DFT results

[DFT (PBEsol)] Th2Ag (space group I4/mcm, tetragonal), (101) slab, 9.1 Å thick film: work function = 3.42 eV